First-principles data

formula	symmetry	case	method	remark	atomic volume [Å3/atom]
RbK2OCl	P4/mbm	-	DFT-PBEsol	-	27.5
ordered Sr1.75Ca0.25N	R3m	-	DFT-PBEsol	-	27.9
Li2Ga2S3Se	R3m	-	BEEF-vdW	-	21.4
Pt2Mo-type MoNi2	-	biaxial ε∥ = -3%, (001) plane	DFT-r2SCAN	-	11.6
ordered Sn0.5Ge0.5O2	Pmmm	ε_[100] = +4.5%, uniaxial	DFT-HSE06	-	10.8
Mn2CoGa	F-43m	biaxial ε∥ = +3.6%, (001) plane	DFT-PBEsol	doubtful	11.8
InAl3P3As	Pmm2	-	PET-OMat-S (machine-learned potential)	-	22.8
TaP	I41md	ε_[110] = -2.4%, uniaxial	SG4	-	15.2